Relaxed structures from a DFT study of these cases:
- a Si dangling bond (backed by two Si and one O) with Sb in place of the Si near the interface of SiO2 on Si0.75Ge0.25(001) strained to Si
- a Si dangling bond (backed by two Si and one O) near the interface of SiO2 on Si0.75Ge0.25(001) strained to Si

They can include metastable forms and reference structures, such as a clean host or a free molecule. Learned potentials proposed many of the starting structures, and made any amorphous part.

A periodic cell (Ge20H5O69SbSi112), relaxed in HSE06:
207
Lattice="10.8886 0 0 0 10.8886 0 0.5327 0.1803 30.2467" pbc="T T T"
O 2.844 8.196 0.188
O 8.355 2.715 0.292
Sb 1.512 1.472 0.361
Si 4.415 4.152 0.65
Si 1.678 7.107 0.612
Si 9.132 9.085 0.726
Si 3.966 9.308 0.679
Si 7.274 1.567 0.774
Si 7.458 7.359 0.795
Si 9.459 3.793 0.877
Si 2.839 5.442 1.878
Si 5.687 2.767 2.045
Si 8.326 5.521 2.004
Si 0.09 8.203 1.952
Si 5.605 8.194 1.978
Si 2.848 10.892 2.028
Si 8.314 10.838 2.084
Si 0.098 2.637 2.192
Si 4.236 1.402 3.337
Si 1.533 4.092 3.343
Si 4.224 6.784 3.291
Si 7.003 4.138 3.405
Si 9.716 6.811 3.384
Si 1.458 9.536 3.354
Si 6.88 9.556 3.417
Si 9.656 1.264 3.492
Si 2.898 2.761 4.719
Si 2.879 8.176 4.665
Si 8.317 8.19 4.716
Si 8.343 2.746 4.757
Ge 0.158 5.423 4.772
Ge 5.55 5.44 4.759
Ge 5.534 10.913 4.798
Ge 0.136 10.816 4.851
Ge 1.553 6.838 6.145
Ge 6.962 6.841 6.149
Si 4.168 9.505 6.141
Ge 1.535 1.396 6.152
Ge 6.962 1.412 6.173
Si 4.206 4.076 6.169
Si 9.676 4.056 6.171
Si 9.621 9.476 6.2
Si 5.571 2.756 7.548
Si 2.884 5.444 7.548
Si 8.32 5.425 7.517
Si 5.554 8.195 7.526
Si 11.017 8.157 7.537
Si 2.86 10.874 7.533
Si 0.137 2.726 7.554
Si 8.307 10.885 7.551
Si 4.202 1.382 8.866
Si 9.65 1.372 8.915
Si 1.523 4.067 8.891
Si 6.965 4.084 8.897
Si 4.216 6.833 8.909
Si 9.663 6.789 8.877
Si 1.491 9.516 8.887
Si 6.926 9.534 8.892
Si 8.304 8.159 10.211
Si 2.895 2.738 10.261
Si 8.31 2.745 10.289
Ge 5.585 5.439 10.285
Ge 11.014 5.403 10.268
Si 2.859 8.2 10.271
Ge 5.535 10.909 10.267
Ge 11.006 10.861 10.291
Si 9.603 9.471 11.635
Ge 1.545 1.371 11.673
Ge 6.899 1.416 11.701
Si 4.226 4.067 11.683
Si 9.662 4.064 11.697
Ge 1.522 6.793 11.672
Ge 6.985 6.833 11.691
Si 4.17 9.568 11.677
Si 11.045 2.718 13.035
Si 10.94 8.108 13.001
Si 5.558 8.235 12.987
Si 8.232 10.816 12.977
Si 2.921 5.429 13.059
Si 8.34 5.43 13.087
Si 2.865 10.902 13.129
Si 5.537 2.783 13.154
Si 9.615 1.287 14.233
Si 1.425 9.434 14.309
Si 1.559 4.055 14.391
Si 4.271 6.886 14.361
Si 6.88 9.524 14.415
Si 6.978 4.136 14.488
Si 9.645 6.804 14.484
Si 4.184 1.42 14.552
Si 10.895 10.752 15.574
Si 8.376 2.647 15.672
Si 2.809 8.156 15.69
Ge 11.094 5.413 15.788
Ge 5.772 5.742 15.832
Si 8.259 8.21 15.791
Si 3.016 2.97 15.933
Ge 5.581 10.914 15.89
O 1.059 0.877 16.313
Si 10.071 3.623 16.947
Si 7.302 1.165 17.129
Si 4.203 4.6 17.065
Si 1.812 6.571 17.106
Si 3.962 9.608 17.084
Si 9.408 9.751 17.067
Si 0.798 2.014 17.435
O 2.305 2.627 17.427
Ge 6.935 7.176 17.501
O 3.025 5.604 17.629
O 8.369 10.906 17.621
H 3.03 10.535 17.781
O 5.022 3.981 18.327
H 9.626 4.007 18.297
O 6.809 2.025 18.423
O 1.091 7.207 18.416
O 9.988 8.957 18.379
Si 5.338 8.569 18.612
O 11.179 1.251 18.766
Si 6.317 3.411 19.093
O 7.543 4.478 19.149
Si 10.626 7.679 19.149
O 9.584 6.428 19.198
Si 8.008 6.027 19.389
O 5.928 9.864 19.45
O 4.762 7.546 19.766
Si 10.906 1.273 20.353
O 5.831 3.114 20.587
O 11.042 8.173 20.629
O 9.322 1.218 20.733
O 0.66 2.638 20.89
Si 5.631 10.428 20.943
O 4.633 0.802 20.996
O 7.746 6.317 20.978
O 0.687 10.81 20.959
O 3.246 2.985 21.23
Si 4.701 2.355 21.447
Si 4.57 7.692 21.372
O 1.597 4.992 21.619
Si 10.919 9.468 21.586
O 7.028 10.922 21.556
O 3.047 7.289 21.721
Si 8.582 0.275 21.835
Si 1.775 3.374 21.783
O 4.93 9.223 21.774
O 9.338 9.735 21.827
O 5.536 6.712 22.206
Si 7.02 6.122 22.419
Si 2.323 6.102 22.542
O 6.957 4.569 22.884
O 5.197 2.534 22.977
O 0.757 9.189 22.989
O 8.721 0.955 23.284
O 1.51 2.853 23.284
O 3.459 5.286 23.352
O 1.308 6.72 23.625
O 7.732 6.961 23.608
Si 6.175 3.502 23.829
H 1.94 3.272 24.033
Si 0.656 8.092 24.164
O 10.019 7.791 24.519
Si 8.073 1.214 24.731
O 7.181 2.561 24.667
O 5.291 4.335 24.898
Si 3.893 5.129 24.887
Si 8.589 7.236 24.952
O 7.175 10.811 25.164
O 2.692 4.241 25.532
O 1.402 8.641 25.465
O 4.048 6.57 25.579
O 9.302 1.464 25.747
O 8.752 5.837 25.766
O 7.933 8.376 25.908
O 5.422 8.836 25.967
Si 6.864 9.568 26.164
H 2.807 10.628 26.15
O 0.751 2.68 26.418
Si 4.529 7.667 26.667
Si 2.122 9.438 26.668
Si 2.02 3.579 26.843
Si 10.142 2.229 26.885
O 9.362 3.618 27.234
Si 8.987 5.201 27.236
O 3.228 8.402 27.291
O 3.145 2.654 27.531
O 5.327 4.166 27.675
O 6.892 10.206 27.66
O 1.623 4.774 27.84
O 5.393 6.846 27.777
O 1.017 9.907 27.752
O 10.198 6.035 27.944
O 5.354 1.476 28.048
O 10.319 1.153 28.091
O 7.617 5.394 28.063
Si 4.563 2.862 28.265
Si 6.038 5.471 28.343
Si 6.159 0.254 28.755
Si 0.592 5.544 28.81
Si 10.937 10.694 28.787
O 9.806 9.665 29.36
O 1.416 6.734 29.523
H 7.696 7.293 29.614
O 5.132 10.222 29.603
O 7.253 0.958 29.704
O 4.341 3.213 29.84
O 10.921 4.495 29.892
O 5.788 5.387 29.949
O 0.798 11.067 30.159
